Simulation summary

r2SCAN with a full core hole predicts that an O atom (neighbours Ga at 1.88 Å (which has 4 O), Zn at 1.94 Å (4 O), In at 2.33 Å (5 O); 1.53 Å from the defect) at an O vacancy (charge +2; the missing O was bonded to 2 In, 1 Ga and 1 Zn; nearest metals Ga at 1.7 Å, Zn at 2.1 Å, In at 2.4 Å, In at 2.5 Å and In at 3.5 Å) in amorphous InGaZnO_x (In/Ga/Zn molar ratio 2/3/1) (remark: such values missed their lab check; a learned potential made the glass; includes a lasting rearrangement of the glass) has an E_onset(with defect) − E_onset(without defect) for the same atom's O K-edge absorption of -0.02 eV and an O K-edge absorption centroid shift relative to the same atom without the defect of -1.11 eV.
transition-state theory on PBEsol with r2SCAN+rVV10's prefactor gives a single Zr atom adsorbed on Ta(100) (remark: the same calculation in r2SCAN+rVV10 missed its lab check on barriers; functionals disagree on its spin) a surface-diffusion hop rate per path, lowest-barrier direction, 25 °C of 300000 s⁻¹, a surface-diffusion hop rate per path, lowest-barrier direction, 100 °C of 7.5e+06 s⁻¹, a surface-diffusion hop rate per path, lowest-barrier direction, 250 °C of 2.9e+08 s⁻¹ and a surface-diffusion hop rate per path, lowest-barrier direction, 400 °C of 2.2e+09 s⁻¹.
ωB97M-V/SMD//B3LYP-D4 predicts that INT2 for Zr–O cleavage by HF in the ZrO2 cluster model Zr(OH)3-OZr(OH)3 in aqueous solution (1 further explicit water, etchant at 1 mol/L, a path on which the metal first binds the new group; at this point: with the bond whole and a new group other than water on the metal) has a Wiberg index of the scissile Zr–O bond to the leaving group of 0.43, an intrinsic atomic orbital (IAO) charge on the Zr center of 1.84 e, an IAO partial charge of the leaving oxygen atom of -0.83 e and a WBI of the newly formed Zr–F bond of 0.66.
PBEsol ΔSCF on HSE06 geometries gives a C atom (bonded to 1 H at 1.10 Å and 3 Si at 1.86 to 1.87 Å; bonded to the added H; 1.1 Å into the 4H-SiC from the interface) at interstitial H (charge 0; spin moment 1 μB; 0.1 Å into the 4H-SiC from the interface) in a stack of SiO2/4H-SiC(1-100) interface (remark: atoms' shifts narrowly missed their lab check; one small model of the interface; the mean of any spin-split line) a XPS binding-energy shift of C 1s from the same atom's defect-free value of -0.15 eV.
CCSD(T)//ωB97X-D3(BJ) gives the gas-phase dissociative ionization e⁻ + La(tBu)Cl2 → La(tBu)Cl⁺ (rearranged) + Cl + 2 e⁻ (remark: not checked against measurements) a 0 K thermochemical limit for the reaction of 10.43 eV.
r2SCAN predicts that a defect pair of a vacant Ta site and Cr substituting for Ta (Va(Ta)–Cr(Ta)) in theta-TaN in P-6m2 (lowest-energy structure on the migration pathway) (remark: a doubtful electronic state; not checked against measurements) has a lowest principal elastic dipole moment (positive sign: defect expands the lattice) of -31.2 eV, a P2, elastic dipole tensor eigenvalue with P1 ≤ P2 ≤ P3 (positive for expansion) of -6.3 eV and a highest principal component of the elastic dipole tensor, P_max (positive for expansion of the host) of -4.2 eV.
r2SCAN + T-matrix and Boltzmann transport gives Ga substituting for Sn (Ga(Sn)) in cassiterite (SnO2) (charge state +1, free-carrier scattering neglected, defect concentration 1 × 10²⁰ cm⁻³, directionally averaged) (remark: this method missed its lab check on dopants that give free carriers; the defect's scattering is probably a little low) a phonon thermal conductivity kph at 300 K for a Casimir length of 20 nm of 9.70 W/(m K), a phonon thermal conductivity kph at 300 K for a Casimir length of 100 nm of 16.4 W/(m K) and a phonon thermal conductivity kph at 300 K for a Casimir length of 1000 nm of 24.3 W/(m K).
r2SCAN gives P diffusion along the coincidence interface of Cu(111) with N-terminated WC-type TaN(0001) (matched at 4:3 surface cells, rotated by 30°, TaN strained by -0.6% and -0.6%) (remark: this method missed its lab check; an idealized interface) an energy of substitutional P relative to the lowest-energy P configuration there of 0.00 eV and an E(P_Cu + V_Cu pair) − E(most stable P state there) of 0.23 eV.
PBEsol on HSE06 geometries gives a defect pair of Be substituting for Al and Be substituting for Al (Be(Al)–Be(Al)) in wurtzite AlN in P6_3mc (charge -1, spin 1/2, about Cs symmetry, nucleus: N with 1 Be at 1.77 Å and 2 Al at 1.88 Å, with the most spin) a ¹⁴N isotropic hyperfine coupling constant of 15.8 MHz, a dipolar hyperfine coupling T of ¹⁴N (A∥ = A_iso + 2T) of 29.6 MHz, a quadrupolar coupling constant CQ for nitrogen-14 of 4.93 MHz and a N↑ − N↓ in the atom's Voronoi cell of 0.649 electrons.
r2SCAN gives interstitial He at the 30° Shockley partial in Ge in Fd-3m (Burgers vector 1/6⟨112⟩, line along ⟨110⟩, glide plane (111), core structure: glide set, with its core atoms paired along the line, one defect per 16.1 Å of line) a shortest interatomic distance to He at the core in charge state 0 of 2.72 Å, a q_Löwdin(He) at the dislocation core, defect charge q = 0 of 0.03 e, a distance of the lowest-energy site from the dislocation core centre, charge state 0 of 0.4 Å and an excess Voronoi volume of its most stable site in the clean dislocation core, for charge state 0 of 5.1 %.
r2SCAN+rVV10 predicts that (Sc,V)-codoped Hf0.5Zr0.5O2 in the non-polar Pbcn phase, with Sc on 9.38% and V on 9.38% of cation sites (stress-free, Hf13Zr13Sc3V3O64 SQS supercell, one configuration) has an average Bader charge per Sc atom of 2.14 e, an average Bader charge per Hf atom of 2.73 e, an average Bader charge per Zr atom of 2.70 e, an average Bader charge per V atom of 2.38 e and an average Bader charge per O atom of -1.31 e.
TASK predicts that C on Si's site with added H near the interface of Si4O5N2 on Si(001) (3.5 Å into the Si from interface 1) (remark: one site in one model; the same calculation in HSE06 missed its lab check) has a thermodynamic charge-state transition energy (0/-1) from the top of the silicon valence band of 0.92 eV.
harmonic transition-state theory on optB88-vdW//rev-vdW-DF2 gives Si2H6* → SiH3SiH2* + H* on Br-precovered, Si-terminated NbSi2(10-12) (6.5 Br/nm²) (lateral cell area: 1.53 nm²) (remark: the same calculation in rev-vdW-DF2 missed its lab check on clean surfaces' barriers; the surface itself rearranges; an adsorbed state may be short-lived; the saddle has no imaginary mode on a rigid slab; DFT didn't follow the whole path) a log10(k1/s⁻¹), forward step, T = 200 °C of 2.6, a log10(k1/s⁻¹), forward step, T = 300 °C of 3.9 and a log10(k1/s⁻¹), forward step, T = 400 °C of 4.8.
RPBE-D3//r2SCAN+rVV10 predicts that CF2 adsorbate on α-quartz SiO2(10-10), vicinal silanol density 7.6 nm⁻² (coverage 0.76 per nm², reacted: CHOF2 (with OH from the surface, on Si)) (remark: the same calculation in r2SCAN+rVV10 missed its lab check; other products may be lower) has an energy change on reactive adsorption of the gas-phase molecule (negative if exothermic) of -0.90 eV.
r2SCAN predicts that an O atom (bonded to 2 Ga and 1 Zn at 1.83 to 1.88 Å) in amorphous In-Ga-Zn oxide (In:Ga:Zn = 1:3:6) (defect-free, quenched sample 5) (remark: such values missed their lab check; a learned potential made the glass) has a C_Q (e²qQ/h) of ¹⁷O of 5.38 MHz and an electric field gradient asymmetry parameter of 0.67.
HSE06 on r2SCAN geometries predicts that an In atom (bonded to 6 O; 3.96 Å from the defect) at two interstitial H from a split H2 (charge 0; as one H on metal and a hydroxyl; the metals nearest to either H are Zn at 1.6 Å, In at 2.7 Å, In at 2.8 Å, Zn at 2.8 Å and In at 3.1 Å) in amorphous InGaZnO_x (In/Ga/Zn molar ratio 2/1/2) (remark: such values missed their lab check, which had only other elements; a learned potential made the glass) has a C_Q (e²qQ/h) of ¹¹⁵In of -177 MHz.
r2SCAN molecular dynamics predicts that the recoil ejection of H from the surface of clean Si(100)-p(2×2) (buckled dimers) + 0.8 HBr/nm² (single trajectory, H bonded to 1 surface Si atom and 0.63 Å lower than the highest atom, given 3.687 eV of kinetic energy along the outward normal, 1.18 nm² supercell, T = 0 K) has a displacement of H along the outward surface normal after 2.14 fs of 0.53 Å, a displacement of H along the outward surface normal after 4.96 fs of 1.05 Å, a displacement of H along the outward surface normal after 9.22 fs of 1.56 Å and a displacement of H along the outward surface normal after 15.28 fs of 2.05 Å.
rev-vdW-DF2 gives the band of the antisymmetric deformation of CH3 bonded to C (mixed with the antisymmetric deformation of CH3 bonded to N; 12 modes per cell) at the reacting site after the step N-H* + Mo(NtBu)2(NMe2)2 → N-Mo(NtBu)2(NMe2)* + HNMe2 on β-Si3N4(0001) (NH2: 6.0 nm⁻², NH: 6.0 nm⁻²) (A_cell = 1.5 nm²) (remark: such values missed their lab check in r2SCAN+rVV10; the product may have lower forms) an intensity-weighted band center in the harmonic approximation of 1435 cm^-1.
PBEsol (partly with r2SCAN force constants) + T-matrix and Boltzmann transport gives an interstitial Fe atom (Fe(i)) in α-Al2O3 (charge state 0, 2 unpaired spins, defect concentration 1e20 cm⁻³, isotropic average) (remark: the same calculation in r2SCAN missed its lab check; leaves out scattering by the defect's spin or reorientation; may not be converged in the phonon mesh) a κL at 200 K of 36.7 W/(m K), a κL at 400 K of 18.7 W/(m K) and a κL at 600 K of 13.1 W/(m K).
BEEF-vdW + harmonic transition-state theory on rescaled rev-vdW-DF2 geometries and vibrations predicts that near-surface diffusion of atomic Cl into the Ru(0001) slab (1.7 Cl atoms/nm² coverage, out of the favoured surface site into the favoured site 2.15 to 4.3 Å below the surface) (remark: not checked against measurements; rough, as the saddle is mainly a motion of other atoms; the saddle leads to a state with a displaced host atom) has a log₁₀ rate constant (s⁻¹) at 200 °C of -82.9, a log₁₀ rate constant (s⁻¹) at 300 °C of -66.4 and a log₁₀ rate constant (s⁻¹) at 400 °C of -54.7.
PBEsol (partly with r2SCAN force constants) + T-matrix and Boltzmann transport gives Mn substituting for Zn (Mn(Zn)) in wurtzite ZnO in P6_3mc (1 × 10^20 defects per cm^3, each with charge +1 and 4 unpaired electrons, no phonon scattering by free carriers) (remark: the same calculation in r2SCAN missed its lab check on dopants that give free carriers; the defect's scattering is probably a little low; leaves out scattering by the defect's spin or reorientation; from a small supercell, whose images affect the defect strongly; the longest shear waves are probably too slow; sensitive to a small gap between the defect's levels) a mean defect scattering rate of 0.5 THz phonons of 0.059 ns⁻¹ and a mean defect scattering rate of 1 THz phonons of 0.71 ns⁻¹.
HSE06 gives Hf on Ga's site next to Mg on Ga's site in beta-Ga2O3 in C2/m (charge +1, spin 1/2, on the Ga site with 6 O at a mean 2.00 Å and the Ga site with 6 O at a mean 2.00 Å, about C1 symmetry, nucleus: Mg with 6 O at 1.98 to 2.12 Å, part of the defect, 2.12 Å from the atom with the most spin) (remark: the isotropic part lacks core polarization) a ²⁵Mg A-tensor eigenvalue closest to zero of 1.53 MHz, a ²⁵Mg A-tensor eigenvalue ranked second by absolute value of 2.40 MHz and a largest-magnitude principal value of the ²⁵Mg hyperfine tensor of 2.41 MHz.
r2SCAN + T-matrix predicts that a substitutional Bi dopant (Bi(C)) in diamond (C) (defect charge of +1) (remark: not checked against measurements) has a f_res,min from the phonon scattering phase shifts, sharp or broad resonance of 5.0 THz.
PBEsol on HSE06 geometries predicts that Sc on Mg's site next to Ti on Mg's site in MgO in Fm-3m (charge +1, spin 1, about C2v symmetry, nucleus: Ti with 6 O at 2.13 to 2.16 Å, part of the defect and with the most spin) (remark: transition-metal guests' couplings missed their lab check; the orbital term is left out, and may be large) has a ⁴⁷Ti anisotropic hyperfine coupling b (A∥ = a + 2b) of -5.56 MHz.
HSE06 gives Al2O3/Al0.25Ga0.75N(0001) interface with a nearby oxygen vacancy (0.8 Å into amorphous Al2O3 from interface 1, Ga face (0001) of Al0.25Ga0.75N against Al2O3, site bonded to 2 Al + 1 Ga) (remark: one site in one model; a lower structure may be missing; this method missed its lab check; includes rebonding) a ΔQ = (Σ mi ΔR_i²)^½ between charge states +2 and 0 of 8.7 amu^½ Å.
harmonic transition-state theory on optB88-vdW//rev-vdW-DF2 predicts that the decomposition of chemisorbed or physisorbed CH4 to surface-bound CH3 and H on Si/Ti-terminated Ti5Si3(0001) (remark: the same calculation in rev-vdW-DF2 missed its lab check on barriers; the program warned about an electronic state) has a log10(k1/s⁻¹), forward step, T = 200 °C of 7.4, a log10(k1/s⁻¹), forward step, T = 300 °C of 8.0, a log10(k1/s⁻¹), forward step, T = 400 °C of 8.5, a log10 of the site-normalized backward rate constant in s⁻¹ at unit coverages, 300 °C of -6.4 and a log10 of the fraction of gas-phase collisions with the surface that lead to reaction at 300 °C of -4.0.
r2SCAN+rVV10//rev-vdW-DF2 predicts that the SiH3CH3* → CH3* + SiH3* step on Si-terminated tetragonal-phase WSi2(112) at an F pre-coverage of 16.9 nm⁻² (lateral cell area: 1.24 nm²) (remark: the same calculation in rev-vdW-DF2 missed its lab check on clean surfaces' barriers; the layer has a lower arrangement that the search missed; the barrier may be too high, as the path starts above the reactants' lowest state; the surface itself rearranges; counts from the reactant's rearranged layer; the top may be too high, as its layer is in a higher form than the reactant's; may include a further rebuilding of the surface; only an estimate, as no saddle converged) has a saddle-point energy with respect to the gaseous reactant of 5.70 eV.
r2SCAN+rVV10 on rescaled r2SCAN geometries predicts that an interstitial N atom (N(i)) in hexagonal Re in P6_3/mmc (most favorable site, N 6-fold coordinated to Re, μ_N referenced to NH3 consumed and H2 formed) (remark: the same calculation in r2SCAN missed its lab check on heats of solution) has an E_sol (no ZPE) of 1.06 eV and a heat of solution with the ZPE correction calculated in r2SCAN of 0.65 eV.
r2SCAN+rVV10 predicts that the band of the bend of OH bonded to Ga and In (the lower in wavenumber of 2 such; one mode per cell) at the reacting site before the step O-H* + Si(OEt)4 → O-Si(OEt)3* + EtOH on amorphous InGaZnO4 with 6.9 OH per nm² (1.2 nm² cell) (remark: not checked against measurements; one small patch, and a learned potential made the glass; less sure, as it couples to atoms that were held) has an out-of-plane IR intensity per cell of 14 km/mol.
HSE06 gives a defect pair of a N antisite on the O site and Al substituting for Si (N(O)–Al(Si)) in orthorhombic N2 O1 Si2 in Cmc2_1 (charge 0, spin 1, about C1 symmetry, nucleus: N with 3 Si at 1.70 to 1.74 Å, 2.73 Å from the atom with the most spin) a Np↑ − Np↓ in the atom's PAW sphere of 0.047 electrons.
r2SCAN+rVV10 predicts that the reaction P-O + CH3OH → P-OCH3 + H-O of one molecule with one P-O bond in phosphosilicate glass with one P to eight Si (modelled as Si32P4O74) (at one 1.56 Å bond picked as typical, with the attacked P bonded to 4 O, and the leaving O to 1 P and 1 Si at an angle of 144° to the bond) (remark: this method missed its lab check on reaction energies; the glass is a bond-switching model) has a G(products) − G(reactants) at 25 °C with each gas at 1 bar of 0.49 eV, a G(products) − G(reactants) at 400 °C with each gas at 1 bar of 1.18 eV and a G(products) − G(reactants) at 900 °C with each gas at 1 bar of 2.06 eV.
r2SCAN gives C substituting for Al (C(Al)) in monoclinic Al7 Ga1 N8 in Cm (atomically ordered alloy, substitution at the 4b Wyckoff site, 4 neighbouring N atoms, average site–N distance 1.89 Å) a C local moment for q = -2 (PAW sphere) of 0.43 Bohr magnetons.